We ran r2SCAN on rhombohedral Al9LaMg2 (R-3m) and found that its DOS at EF is 0.46 per eV per atom. We ran r2SCAN on V8Mo3 (C2/m) and found that its DOS at EF is 1.16 per eV per atom. When monoclinic Ga2LaZn3 (C2/m) is calculated with r2SCAN, the DOS at EF is 0.22 per eV per atom. When monoclinic InPd6SiSr2 (C2/m) is calculated with r2SCAN, the DOS at EF is 0.31 per eV per atom.